{"formula": "F-terminated amorphous Al2O3 (7.2 F nm⁻²)", "case": "Cl atom (in Cl3Hf; bonded to Hf; Cl-Hf 2.33 Å) of reacted HfCl4 (split into Cl3Hf (on F and O) and Cl (on Al)), adsorbed at an areal density of 0.90/nm²", "xc": "PBEsol ΔSCF on r2SCAN+rVV10 geometries", "remark": "not checked against measurements; one small patch, and a learned potential made the glass; the surface is metastable, as it has a lower form; other products may be lower", "Cl 2p3/2 binding energy minus that of Cl bonded to Hf in gaseous HfCl4 [eV]": -0.83}
{"formula": "α-cristobalite SiO2(101) with 4.9 single silanols per nm²", "case": "band of the rock of CH3 bonded to Si (the 2nd highest in wavenumber of 4 such; one mode per cell) at the reacting site after the step O-H* + SiMe3Cl → O-SiMe2Cl* + CH4, 1.6 nm² cell", "xc": "DFT (PBEsol)", "remark": "such values missed their lab check in r2SCAN+rVV10; the product may have lower forms", "wave number (harmonic) [1/cm]": 800}